{"compound": "Si(110)-H surface", "system": "reaction Si3H8(g) + H* → Si2H5* + SiH4(g) (exchange with a surface group; the molecule's Si atom gives one of its own H atoms to the leaving group, and takes the surface's) at a surface Si atom, lateral cell area of 1.25 nm²", "method": "HSE06-D3(BJ)//r²SCAN+rVV10", "remark": "not checked against measurements", "E_ads before reaction (negative = bound) [eV]": -0.49, "E(separated products) − E(separated reactants) [eV]": -0.36, "E(adsorbed products) − E(separated reactants), before desorption [eV]": -0.59, "desorption energy E_des (gaseous product) [eV]": 0.23}